An F atom (bonded to C; F-C 1.36 Å; one of 4 alike) of intact adsorbed hexafluorobutadiene on Cu(111) (clean surface) (surface coverage 1.14 nm⁻²) was studied in r²SCAN on r²SCAN+rVV10 geometries, where its ground-state q_Bader(F) equals -0.66 e, its QTAIM charge of F in the presence of the core hole, including the hole's charge equals 0.03 e, its adsorbate Bader electron gain in the core-hole state (overstates charge transfer) equals 0.62 and its spread of the F 1s initial-state shifts across like atoms (highest minus lowest) equals 0.18 eV.
a layer of Zr adatoms on Si-terminated ZrSi2(021) (lattice parameters c < a < b) (simulation cell of 0.92 nm² in the surface plane) was studied in rev-vdW-DF2, where its Φ at 1.1 adsorbates per nm² equals 4.15 eV, its q_Bader per adsorbate (average, 1.1 nm⁻²) equals 1.01 e, its Φ at 9.8 adsorbates per nm² equals 3.91 eV and its q_Bader per adsorbate (average, 9.8 nm⁻²) equals 0.57 e.
single K atom on freestanding pristine monolayer 1T-ZrS2 was studied in HSE06+rVV10 on r²SCAN+rVV10 geometries (remark: the same calculation in r2SCAN+rVV10 missed its lab check), where its Eb at the lowest-energy site, relative to the free atom (positive = bound) equals 2.84 eV.
Magnesium on the silicon site complexed with a nitrogen monovacancy in β-silicon nitride (P63/m, no. 176) (charge 0, spin 1/2, on the N site with 3 Si at a mean 1.73 Å, about Cs symmetry, nucleus: Si with 4 N at 1.72 to 1.76 Å, 4.75 Å from the atom with the most spin, mean of 2 alike) was studied in HSE (remark: this charge is never the stable one; the isotropic part lacks core polarization), where its ²⁹Si principal hyperfine coupling constant (smallest in magnitude) equals -6.21 MHz, its middle principal silicon-29 HFC value by magnitude equals -6.34 MHz and its largest-magnitude principal value of the ²⁹Si hyperfine tensor equals -7.60 MHz.